First-principles data

Crystal & Symmetry & Case & Theory & Remark & Result \\
\hline
a-SiO$_{2}$ slab with 4.1 surface OH per nm² & - & reaction O-H* + MoCl5 → O-MoCl4* + HCl at a full inhibitor layer of 1,3-diisopropylimidazol-2-ylidene (bound by IiPr + H* → C9H17N2*; 0.7 per nm²), A = 1.45 nm², P = 10 Pa & transition-state theory on HSE06-D3(BJ)//r2SCAN+rVV10 & not checked against measurements; an unconfirmed saddle; one patch of a glass that a learned potential made; the slab has a lower form; with estimated vibrations & log10 of the net turnover frequency in s⁻¹ at 250 °C, neglecting competing reactions -6.0; log10 of the net turnover frequency in s⁻¹ at 400 °C, neglecting competing reactions -1.7; log10 of the net turnover frequency in s⁻¹ at 550 °C, neglecting competing reactions 0.4 \\
Pca2_1 ZrO$_{2}$ (010) slab in vacuum (8 cation layers) & - & polar axis along c, clean surfaces & r2SCAN+rVV10 & not checked against measurements & surface energy σ (mean of both faces) 2.1 J m-2; relative energy ΔE referenced to monoclinic P21/c bulk 472.6 meV per cation; bulk energy difference ΔE, parent phase minus monoclinic (P21/c) phase 34.8 meV per cation; magnitude of the vacuum-level step across the film 0.00 eV \\
Rh(111) under a methylated silica monolayer that faces it with 4 hydroxyl groups per Si8O12 cell & - & a stand-in for low-k material & r2SCAN+rVV10 & not checked against measurements; an idealized interface; one of the cells came out magnetic & work of adhesion of the interface 0.366 J m-2 \\
the aqueous cleavage of the Si-N bond of Si(NH2)3-NHSi(NH2)3 (a cluster model of silicon nitride) by acid hydrolysis with H3O⁺ & - & 3 further explicit waters, etchant at 1 mol/L, associative path & ωB97M-V/SMD//B3LYP-D4 & this method missed its lab check & ΔG$_{RC}$ relative to isolated reactants (T = 25 °C) -40.3 kJ/mol; Gibbs free energy change at 25 °C from the separated reactants to transition state 1 (Si-O bond-forming step) -10.4 kJ/mol; Gibbs energy change from the separated reactants to the first intermediate (adduct) at 25 °C -29.8 kJ/mol; Gibbs free energy of the second intermediate (adduct) relative to the separated reactants at 25 °C -53.9 kJ/mol; ΔG(separated reactants → H-transfer TS3) at 25 °C -44.7 kJ/mol; free energy of adduct intermediate IM3 with respect to the isolated reactants at 25 °C -85.5 kJ/mol \\
SiO2 on Si0.75Ge0.25(001) strained to Si & - & O atom (bonded to 1 H at 0.97 Å and 2 Si at 1.73 to 1.89 Å; bonded to the added H; 0.9 Å into the amorphous SiO2 from the interface) at interstitial H (charge +1; 1.4 Å into the amorphous SiO2 from the interface) in a stack & r2SCAN ΔSCF on HSE06 geometries & atoms' shifts narrowly missed their lab check; one small model of the interface; the alloy is an ordered stand-in; a final state kept from drawing electrons into an empty level & ΔE$_{B}$(O 1s) relative to the same atom in the defect-free system 3.48 eV \\
SiI$_{3}$CH$_{2}$CHCH$_{2}$ adsorbed on Si-terminated MnP-type RhSi(011) (axes b < a < c) & - & - & rev-vdW-DF2 & - & d(C_ads–Si_surf), shortest 1.94 Å; d(I_ads–Rh_surf), shortest 2.82 Å; longest C-C bond length in the adsorbate 1.57 Å; d(C–Si) in the adsorbate 1.89 Å; largest Si-I bond length inside the adsorbate 2.52 Å \\
RuAl & Pm$\bar{3}$m & free-standing 1.12 nm thick (111) film, 13-atomic-layer slab, Al termination on both surfaces, ordered N overlayer adsorbed on the upper one at a coverage of 6.5 atoms/nm² & r2SCAN & the adsorbed layer is unstable against desorbing as molecules & Fermi-level DOS normalized per conductor atom 0.745 states/(eV atom) \\
amorphous In-Ga-Zn-O (In:Ga:Zn = 1:3:2) & - & Zn atom (neighbours O at 1.96, 1.96, 1.98 and 2.10 Å; H at 1.79 Å; nearest metal Zn at 2.96 Å; 1.79 Å from the defect) at interstitial H (charge 0; as H on metal; nearest metals Zn at 1.8 Å, Ga at 1.9 Å, Ga at 2.8 Å, Ga at 2.8 Å and Zn at 3.1 Å) & LAK on r2SCAN geometries & a learned potential made the glass; the isotropic part lacks core polarization; this form is never the stable one in HSE06 & ⁶⁷Zn isotropic hf coupling -48.9 MHz; ⁶⁷Zn HFC tensor principal value of least magnitude -39.1 MHz; ⁶⁷Zn hyperfine tensor eigenvalue of second-largest magnitude -42.8 MHz; principal ⁶⁷Zn hyperfine coupling constant of largest magnitude -64.9 MHz \\
gas-phase bond fission of CH$_{2}$NH$_{2}$ yielding NH$_{2}$CH + H & - & parent molecule: aminomethyl radical & r2SCAN-D4//ωB97X-D3(BJ) & not checked against measurements & dissociation energy at 0 K 3.34 eV \\
CHCH$_{2}$CCCH* dissociation into CH$_{2}$CCCH* and CH* on Rh(211) & - & - & rev-vdW-DF2 & this method missed its lab check & forward activation barrier from the adsorbed reactant 0.72 eV \\
single hafnium atom on the (100) face of copper & - & - & r2SCAN+rVV10 & - & adatom–surface-atom exchange energy -1.174 eV \\
sapphire (Al$_{2}$O$_{3}$) & - & C$_{Al}$-H$_{i}$, charge -1, spin 1/2, about C1 symmetry, nucleus: O with 1 C at 1.42 Å and 3 Al at 1.93 to 2.02 Å, 1.42 Å from the atom with the most spin & HSE06 & this charge is never the stable one & isotropic ¹⁷O HFCC -24.7 MHz; b(¹⁷O) in A∥ = a + 2b -11.5 MHz; nuclear quadrupole coupling constant of ¹⁷O -7.77 MHz; asymmetry parameter η 0.38; ∫(ρ↑ − ρ↓) dV over the atom's Voronoi cell 0.060 electrons; integrated s spin density inside the atomic PAW sphere 0.003 electrons \\
gaseous PF3 & - & name: phosphorus trifluoride & binary-encounter-Bethe (BEB) theory on Hartree-Fock orbitals with an ωB97M-V threshold & not checked against measurements & total electron-impact ionization cross section Q$_{ion}$(200 eV) 4.75 Å²; total electron-impact ionization cross section Q$_{ion}$(500 eV) 3.14 Å²; total electron-impact ionization cross section Q$_{ion}$(1000 eV) 2.00 Å² \\
a-HfO$_{2}$ slab with 6.7 surface OH per nm² & - & reaction [C2F3O2]* + HfCp(NMe2)3 → NMe2* + [C2F3O2]Hf(C5H5)(NMe2)2* (HfCp(NMe2)3 = (cyclopentadienyl)tris(dimethylamido)hafnium) at a full inhibitor layer of CF3COOH (bound by CF3COOH + OH* → C2O2F3* + H2O; 4.2 per nm²), A = 1.19 nm², P = 10 Pa & transition-state theory on optB88-vdW//r2SCAN+rVV10 & not checked against measurements; an unconfirmed saddle; one patch of a glass that a learned potential made; with estimated vibrations & Arrhenius activation energy for reaction from the adsorbed state (250 °C) 1.34 eV; decadic logarithm of the rate coefficient in s⁻¹ for reaction out of the adsorbed state at 250 °C -2.3; common logarithm of the rate coefficient for the reverse process (per second) at 250 °C 3.9; log10(forward TOF / s⁻¹) at 250 °C, without the back reaction -8.9 \\
amorphous InGaZnO$_{4}$ cooled from the melt at 3 K/ps & - & O atom (bonded to 1 In, 1 Ga and 2 Zn at 1.87 to 2.24 Å), non-defective cell, melt-quench realization 3 & r2SCAN with semicore states & such values missed their lab check; a learned potential made the glass & ¹⁷O quadrupole coupling C_Q (eQV_zz/h) -3.47 MHz \\
Ge & Fd$\bar{3}$m & intrinsic stacking fault on (111), 3% compressive strain normal to the plane, including the work done against the constant normal stress & PBEsol on r2SCAN geometries & not checked against measurements & fault energy per unit area 89.4 mJ/m² \\
bare W(110) & - & reaction HfCp(NMe2)3 → Hf(C5H5)(NMe2)2* + NMe2* (HfCp(NMe2)3 = (cyclopentadienyl)tris(dimethylamido)hafnium) at a full inhibitor layer of pyridine (bound by pyridine → C5H4N* + ½ H2; 4.7 per nm²), 1.48 nm² cell, gas at 10 Pa & transition-state theory on r2SCAN+rVV10 & not checked against measurements; from a constrained structure, not a true saddle; the final products' energy is unknown; with estimated vibrations & log10 of the net turnover frequency in s⁻¹ at 150 °C, neglecting competing reactions -63.0; log10 of the net turnover frequency in s⁻¹ at 250 °C, neglecting competing reactions -52.3; log10 of the net turnover frequency in s⁻¹ at 350 °C, neglecting competing reactions -45.0 \\
amorphous Si$_{3}$N$_{4}$ with one added Sb atom & - & q = +2, E$_{F}$ = E$_{g}$/2 above the VBM, average of the lowest-energy sites of all cells & PBEsol on r2SCAN geometries & not checked against measurements; a learned potential made the glass; the guest binds to a flaw of the glass in some cells & incorporation energy with respect to bulk Sb 3.75 eV; solution energy relative to a free Sb atom 0.65 eV \\
gas-phase reaction Nb(CH3O)5 → Nb(CH3O)3(HCHO) + CH3OH & - & - & optB88-vdW//PBE0-D3(BJ) & the same calculation in ωB97M-V missed its lab check on main-group barriers & ΔH‡ at 298 K for one step 166.3 kJ/mol \\
GaN(10$\bar{1}$0) + 18.3 F/nm² (adsorbed on the bare surface) & - & reaction F(g) → F(surface), surface area of 0.99 nm² per cell & RPBE//r2SCAN+rVV10 & not checked against measurements; a rebuilt layer, which a real surface needn't reach & mean reaction energy between zero coverage and this coverage -3.82 eV \\
TiB$_{2}$ & P6/mmm & H$_{i}$ defect, lowest-energy site, H coordinated by 1 B and 3 Ti, relative to gas-phase H$_{2}$ & RPBE on rescaled r2SCAN geometries & not checked against measurements & energy of solution ΔE$_{sol}$ (ZPE not included) 1.59 eV; ΔE$_{sol}$ (with r2SCAN ZPE correction) 1.70 eV \\
elementary step IrF* → Ir* + F* on Ir(111) in the presence of 3.9 preadsorbed C* per nm² & - & in-plane cell area 1.03 nm² & harmonic transition-state theory on optB88-vdW//rev-vdW-DF2 & the same calculation in rev-vdW-DF2 missed its lab check on clean surfaces' barriers; the saddle has no imaginary mode on a rigid slab; the layer rearranges into a higher form than its reference, and a lower one may exist; the search may have missed a lower arrangement of the layer & log10(k$_{f}$/s⁻¹) at 200 °C -5.5; log10(k$_{f}$/s⁻¹) at 300 °C -2.5; log10(k$_{f}$/s⁻¹) at 400 °C -0.3; log10(k$_{rev}$/s⁻¹) at 300 °C, per site at unit coverages 9.6 \\
O vacancy with added N near the amorphous Al$_{2}$O$_{3}$/amorphous In$_{3}$GaZn$_{2}$O$_{8}$ interface & - & depth in a-In$_{3}$GaZn$_{2}$O$_{8}$ = 2.6 Å, relative to interface 1 & HISS & one site in one model; a metastable level in HSE06; the same calculation in HSE06 missed its lab check & +1/0 trap level above the valence band edge of amorphous In$_{3}$GaZn$_{2}$O$_{8}$ 1.47 eV \\
amorphous indium zinc oxide with an atomic In:Zn ratio of 1:2 & - & In atom (neighbours O at 2.09, 2.16, 2.17 and 2.17 Å; nearest metal Zn at 2.99 Å; 1.67 Å from the defect) with the most spin in its sphere at an O vacancy (charge +1; the missing O was bonded to 2 In and 2 Zn; nearest metals In at 1.7 Å, Zn at 2.2 Å, Zn at 2.5 Å, In at 2.6 Å and Zn at 2.9 Å) & r2SCAN & a learned potential made the glass; it may ionize in a larger cell; this form is never the stable one in HSE06 & local s spin magnetization inside the PAW sphere 0.086 electrons; p-projected spin density integrated over the atomic PAW sphere 0.080 electrons; on-site d spin population (PAW sphere) 0.009 electrons \\